DFT results

Ru at the Σ9 (114)[1-10] symmetric tilt grain boundary in fcc Cu, substituting for Cu, 3.69 solute atoms per nm² / r2SCAN + Landauer transport (remark: this method missed its lab check on pure metals' clean boundaries; a lower structure may exist; may not be converged) / specific resistance added to the clean boundary's 0.27 fΩ m² / specific resistance 0.388 fΩ m² / mean electron reflection probability 30.5 % / Landauer conductance per area 0.7872 ×10¹⁵ S/m²
aqueous reaction between the F⁻ anion and SiF3-C(SiH3)3 (a cluster analogue of SiC or SiCO) that breaks the Si–C linkage, associative attack at 1 molar etchant, with 3 more water molecules included explicitly / ωB97M-V/SMD//B3LYP-D4 (remark: this method missed its lab check; rough, as its top isn't a saddle) / gas-phase electronic part of the Gibbs energy barrier at 25 °C 130.7 kJ/mol / continuum solvation part of the Gibbs energy barrier at 25 °C -35.2 kJ/mol / zero-point part of the Gibbs energy barrier at 25 °C -4.7 kJ/mol / thermal enthalpy part of the Gibbs energy barrier at 25 °C -2.9 kJ/mol / entropic (-TΔS) part of the Gibbs energy barrier at 25 °C 6.0 kJ/mol